compound; system; theory; remark; result
isolated neutral S–Y diatomic system; different orbitals for different spins, lowest state found; scalar-relativistic PBE0; unlike r2SCAN's; N↑ − N↓ at 1.3 Å separation 1
bare W(110) slab; "tetrakis(dimethylamido)hafnium adsorbed on a full inhibitor layer of butanal (bound by butanal → C4H7O* + ½ H2; 4.0 per nm²), less one molecule per cell,, 1.48 nm² slab cell, gas phase at 10 Pa"; transition-state theory on rev-vdW-DF2//r²SCAN+rVV10; "not checked against measurements; with estimated vibrations"; log10(equilibrium coverage) of the molecularly adsorbed species at 250 °C, as a fraction of sites and with reactions neglected -7.1